Computed values

[r2SCAN+rVV10] C₂₄H₃₂FeN₂O₁₀ (P1̄): electron effective mass at 9° from the b axis = 2.3 m_0, electron effective mass along a direction 11° from [101] = 4.0 m_0, electron mass in a direction 27° away from the perpendicular to the b–c plane = 7.7 m_0
[r2SCAN meta-GGA] PuInAcO₆ (P3̄1c): m_e* in the ab plane = 17 m_0
[r2SCAN+rVV10] BaOs2O8 (C2/m): electron effective mass along a direction 20° from [101] = 1.6 m_0, conduction-band effective mass at 22° from the c axis = 2.6 m_0, conduction-band effective mass along b = 7.2 m_0
[r2SCAN+rVV10] C₁₁H₁₁CdN₃O₈ (P1̄): conduction-band effective mass at 6° from the c axis = 8.0 m_0
[r2SCAN+rVV10] Na4SnSe4 (P-421c): m_e* in the ab plane = 0.30 m_0, effective mass of electrons along the crystallographic c axis = 0.32 m_0
[r2SCAN meta-GGA] Sn₄Sr₄O₁₁ (Pm): conduction-band effective mass along b = 0.21 m_0, conduction-band effective mass at 6° from the c axis = 0.49 m_0, electron mass in a direction 6° away from the perpendicular to the b–c plane = 0.61 m_0
[r2SCAN+rVV10] Cs3SmP2S8 (P21/c): conduction-band effective mass along b = 0.49 m_0, conduction-band effective mass at 18° from the c axis = 2.6 m_0, electron mass in a direction 18° away from the perpendicular to the b–c plane = 3.9 m_0
[r2SCAN+rVV10] In₂HgPbI₄ (C2/m): conduction-band effective mass along b = 0.30 m_0, electron effective mass in a direction tilted 10 degrees from the a axis = 0.32 m_0, electron effective mass m_e* at 10° from the (001) normal = 0.37 m_0
[r2SCAN+U+rVV10] MnHgBr₄ (R3̄m): m_e* in the ab plane = 0.44 m_0, effective mass of electrons along the crystallographic c axis = 0.67 m_0
[r2SCAN+U] NiSeO₂ (P1): electron mass in a direction 18° away from the perpendicular to the b–c plane = 1.0 m_0, electron effective mass along a direction 24° from [11̄0] = 2.1 m_0, conduction-band effective mass at 19° from the c axis = 9.5 m_0
[r2SCAN meta-GGA] LiAuF6 (R-3): m_e* in the ab plane = 15 m_0, effective mass of electrons along the crystallographic c axis = 5.7 m_0
[r2SCAN meta-GGA] Na₂C₃O₂ (C2/c): conduction-band effective mass along b = 1.7 m_0, effective mass of electrons along the crystallographic c axis = 2.5 m_0, electron effective mass m* parallel to the reciprocal axis a* = 9.2 m_0